Simulation summary

r2SCAN+rVV10 predicts that 2H-YCuO2 (under an applied pressure of 3 GPa) (remark: doubtful) has an electron effective mass m* of 0.76 m₀.
GGA-PBEsol predicts that CaBi2Pb (space group P4/mmm) (-0.5% uniaxial strain along [100]) has an atomic volume of 29.5 A^3/atom.
GGA-PBE gives austenite (elemental iron) (remark: not the ground state) an average band velocity magnitude at E_F of 3.774 10⁵ m/s, a spin polarization ratio near the Fermi energy of 14.83 %, a Voigt–Reuss–Hill shear modulus of 138.6 GPa, a Young's modulus (Voigt–Reuss–Hill average) of 341.1 GPa, a stiffness matrix element C44 of 181.1 GPa and a highest spin magnetic moment among all atomic sites of 1.030 Bohr magnetons. When it is measured, the Young's modulus is 120 GPa (austenite (fcc), 1185 K, dynamic technique), the C44 is 77 GPa (fcc, 1428 K) and the ordered moment is 0.7 μB (γ, for Fe, neutron diffraction). When Fe (α, Im-3m) is measured, the shear modulus is 82 GPa (293 K).
rSCAN gives MnVAsP (space group P3m1) (at 6 GPa) a density of states N(E) averaged over approximately E_F ± 0.2 eV of 0.460 states/eV per atom, an average band velocity magnitude at E_F of 2.928 10⁵ m/s, a spin polarization ratio near the Fermi energy of -27.21 % and a highest spin magnetic moment among all atomic sites of 2.421 Bohr magnetons.
PET-OMat-S (machine-learned potential) gives orthorhombic PtAuAg2Zn4 (space group Pmmm) (remark: doubtful: it relaxed to a cell whose proportions differ from the given one's by over 8%) a B_0 of 106 GPa.
RPBE gives WZr7N8 (space group P-3m1) (remark: doubtful: it includes the strain energy of another functional's geometry) a formation energy of -1.03 eV/atom.
LDA predicts that hexagonal In2GaAlO6 (space group P-6m2) (uniaxial strain ∥ [11-20]: -3%) has a theoretical minimum direct band gap of 2.414 eV.
GGA-PBE predicts that Zr2CrB2 (space group P4/mbm) (+2% biaxial strain in the (001) plane) (remark: not the ground state) has a theoretical bandgap of 0.00 eV.
GGA-PBE gives Rb3Na2Br5 (space group I4/mmm) (at 8 GPa) a theoretical minimum direct band gap of 4.500 eV.
PBEsol+D3 predicts that rhombohedral In3GaH12 (space group R-3m) has an electron effective mass m* of 0.27 m₀.
r²SCAN predicts that HfTi7Si8 (space group Pm) (-1% uniaxial strain along [010]) has a largest Hf–ligand distance in the first coordination shell of 2.831 angstrom and a mean ε_trans of 0.309 %.
r²SCAN gives tetragonal Nb2HfO6 (space group P42/mnm) an electron effective mass m* of 0.75 m₀.
r²SCAN predicts that hexagonal CoRh (space group P-6m2) has a density of states N(E) averaged over approximately E_F ± 0.2 eV of 0.802 states/eV per atom, an average band velocity magnitude at E_F of 4.467 10⁵ m/s, a spin polarization ratio near the Fermi energy of -51.60 % and a highest spin magnetic moment among all atomic sites of 2.123 Bohr magnetons.
SCAN gives InGa2BAs4 (space group P3m1) a density of states N(E) averaged over approximately E_F ± 0.2 eV of 0.051 states/eV per atom.
GGA-PBEsol predicts that orthorhombic ZrTaNbN3 (space group Amm2) (uniaxial strain ∥ [100]: +1.5%) has a largest Zr–ligand distance in the first coordination shell of 2.302 angstrom and a mean ε_trans of -0.318 %.
LDA gives trigonal W2MoReS8 (space group P3m1) (+1.5% [1-100]/[0001] shear strain) a density of states N(E) averaged over approximately E_F ± 0.4 eV of 0.293 states/eV per atom.